First-principles data

At the r2SCAN50 level, Mg4CdHgZn2Se8 (Pm) (remark: doubtful: it includes the strain energy of another functional's geometry) shows an enthalpy of mixing ΔH_mix from the R3m end members Mg2HgZnSe4 and Mg2CdZnSe4 of -0.010 meV atom⁻¹.